Calculated properties

At the HSE06 on r2SCAN geometries level, an O atom (bonded to 1 In, 1 Ga and 2 Zn; 3.99 Å from the defect) at interstitial H (charge -1; as a hydroxyl; nearest metals In at 2.5 Å, Ga at 2.6 Å, Ga at 2.7 Å, In at 2.8 Å and Ga at 2.9 Å) in InGaZnO4 in the amorphous state (remark: such values missed their lab check; a learned potential made the glass; metals trap two of the electrons, and in HSE06 such forms are almost never as stable as charge +1) shows a quadrupole coupling C_Q of ¹⁷O of -2.76 MHz.

According to r2SCAN meta-GGA, an O atom (bonded to 2 In and 1 Ga; 3.73 Å from the defect) at an O vacancy (charge 0; the missing O was bonded to 1 In and 2 Ga; nearest metals Ga at 2.0 Å, In at 2.0 Å, Ga at 2.7 Å, Ga at 3.2 Å and In at 3.5 Å) in amorphous In-Ga oxide (In:Ga = 3:1) (remark: such values missed their lab check; a learned potential made the glass) has a quadrupole coupling C_Q of ¹⁷O of 4.53 MHz and a field-gradient asymmetry η of 0.56.

At the r2SCAN meta-GGA level, an O atom (bonded to 1 Ga and 2 Zn; 2.59 Å from the defect) at interstitial H (charge -1; as a hydroxyl; nearest metals Zn at 2.1 Å, Zn at 2.3 Å, Ga at 2.3 Å, In at 2.7 Å and In at 3.0 Å) in amorphous In-Ga-Zn oxide (In:Ga:Zn = 2:1:1) (remark: such values missed their lab check; a learned potential made the glass; it may ionize in a larger cell; metals trap two of the electrons, and in HSE06 such forms are almost never as stable as charge +1; the sign means little, as η is near 1) shows a quadrupole coupling C_Q of ¹⁷O of 4.66 MHz and a field-gradient asymmetry η of 0.98.

According to HSE06 on r2SCAN geometries, an O atom (bonded to 2 In and 1 Ga; 3.31 Å from the defect) at an O vacancy holding one H (charge -1; as H on metal; the missing O was bonded to 4 In; nearest metals Ga at 1.7 Å, In at 1.7 Å, In at 1.8 Å, In at 3.2 Å and Zn at 3.6 Å) in non-crystalline In–Ga–Zn oxide with [In]:[Ga]:[Zn] = 4:1:1 (remark: such values missed their lab check; a learned potential made the glass; it may ionize in a larger cell; metals trap two of the electrons, and in HSE06 such forms are almost never as stable as charge +1) has a quadrupole coupling C_Q of ¹⁷O of 4.44 MHz.

At the HSE06 on r2SCAN geometries level, an O atom (bonded to 2 In and 2 Zn; 2.80 Å from the defect) at an O vacancy (charge +2; the missing O was bonded to 1 In, 1 Ga and 2 Zn; nearest metals Zn at 2.4 Å, Zn at 2.4 Å, Ga at 2.6 Å, Zn at 3.3 Å and Ga at 3.4 Å) in amorphous In-Ga-Zn oxide (In:Ga:Zn = 1:1:2) (remark: such values missed their lab check; a learned potential made the glass; includes a lasting rearrangement of the glass; the sign means little, as η is near 1) shows a quadrupole coupling C_Q of ¹⁷O of -1.27 MHz.

At the r2SCAN with semicore states level, an O atom (bonded to 2 In and 2 Zn at 1.92 to 2.18 Å) in non-crystalline In–Ga–Zn oxide with [In]:[Ga]:[Zn] = 3:1:2 (quenched, defect-free, sample ID 5) (remark: such values missed their lab check; a learned potential made the glass) shows a quadrupole coupling C_Q of ¹⁷O of -0.65 MHz.

According to LAK on r2SCAN geometries, an O atom (bonded to 4 Zn at 1.91 to 2.07 Å) in amorphous InZnO_x (In/Zn = 1/3) (quenched, defect-free, sample ID 3) (remark: such values missed their lab check; a learned potential made the glass) has a quadrupole coupling C_Q of ¹⁷O of 1.48 MHz.

At the LAK on r2SCAN geometries level, an O atom (bonded to 1 In and 2 Ga at 1.86 to 2.07 Å) in amorphous In-Ga-Zn oxide (In:Ga:Zn = 3:2:1) (defect-free, quenched sample 2) (remark: such values missed their lab check; a learned potential made the glass) shows a quadrupole coupling C_Q of ¹⁷O of 5.92 MHz.